Computed values

Q: What does r2SCAN give for LiNO3 (space group R-3c)?
A: The G is 31 GPa and the elastic modulus (E) is 76 GPa.

Q: What does r²SCAN+rVV10 give for monoclinic In2PdO4 (space group P21/c, monoclinic)?
A: The G is 62 GPa and the elastic modulus (E) is 166 GPa.